compound; symmetry; system; method; result
TiTaTe4; P-3m1; Hf substituting for Ti, 1 in 4; rev-vdW-DF2; "a-axis length 3.731 angstrom; length of lattice vector c 13.44 angstrom; average distance from the dopant site to its 6 nearest neighbors 2.835 angstrom; change in average atomic volume 1.624 %"
Ge1 Si3 W2; Amm2; -; GGA-PBE; "a-axis length 4.610 angstrom; b-axis length 4.612 angstrom; length of lattice vector c 7.976 angstrom; density 10.27 g cm⁻³; avg. NN distance r_NN 2.629 angstrom; shortest interatomic distance 2.607 angstrom"